DFT results

LiBeGaAs2 (space group P-4m2) / r2SCAN / formation energy: -0.4 eV per atom
Ta2CTe2 (space group R-3m) / rev-vdW-DF2 / crystallographic density Dx: 10.76 g cm⁻³ / signed distance to the hull of all other phases (positive above): 60 meV atom⁻¹ / total DOS at the Fermi energy: 0.21 per eV per atom
cesium thallium telluride (CsTlTe) (space group Pnma), (0 1 3) surface plane / r2SCAN / surface formation energy: 0.2 J/m2
LuY12Mg45 (space group R3m) / r2SCAN / volume per atom: 25 Å³/atom
Be2(NH3)Te2 (space group Cmc21) / r2SCAN+rVV10 / total magnetic moment per atom: 0.0 μB per atom
Lu2SeS2 (space group C2/c) / DD-RSH-CAM with spin-orbit coupling / calculated bandgap difference (lowest direct − fundamental, DD-RSH-CAM): 0.35 eV
hafnium titanium carbide (HfTiC) (space group P63/mmc) / PBEsol / volume per atom: 14 Å³/atom
KAg3GaTa3O12 (space group P21/m) / PBEsol / G: 86 GPa / modulus of elasticity: 224 GPa
nickel boride (NiB) (space group P42/nmc) / r2SCAN / calculated electronic band gap: 0.0 eV [measured: NiB (Cmcm): band gap = 0 eV (metallic, no gap)]
copper magnesium scandium selenide (CuMg2ScSe4) (space group Cm) / r2SCAN / crystallographic density Dx: 4.35 g cm⁻³ / signed distance to the hull of all other phases (positive above): 74 meV atom⁻¹ / cohesion energy: 3.99 eV per atom
rhombohedral KNbO3 / r2SCAN / crystallographic density Dx: 4.59 g cm⁻³ / signed distance to the hull of all other phases (positive above): -65 meV atom⁻¹ / cohesion energy: 5.94 eV per atom [measured: KNbO3 (Amm2): density = 4.64 g/cm³ (298 K)]
FeWN2 (space group P63mc) / r2SCAN / crystallographic density Dx: 10.61 g cm⁻³ / cohesion energy: 5.94 eV per atom / total DOS at the Fermi energy: 0.128 per eV per atom
RbNbOBr4 (space group C2) / r2SCAN+rVV10 / formation energy: -1.7 eV per atom
Sr4Ca6(O2)(PO4)6 (space group P3) / r2SCAN / total magnetic moment per atom: 0.0 μB per atom
ordered W0.5Mo0.5O3 (space group P21/c) / r2SCAN+rVV10 / crystallographic density Dx: 6.37 g cm⁻³ / signed distance to the hull of all other phases (positive above): 56 meV atom⁻¹ / cohesion energy: 6.09 eV per atom
NaCa3GeSe3 (space group P-42m) / r2SCAN / total magnetic moment per atom: 0.0 μB per atom